Calculated properties

DFT-r2SCAN run on bixbyite In2O3 (space group Ia-3, no. 206), interstitial magnesium atom (Mg(i)), charge +2 finished: interatomic distance r between Mg and its 2nd–4th closest In atoms = 2.66 angstrom, k_stretch(Mg–In) for the 2nd–4th closest In atoms to Mg = 5.7 eV/Å²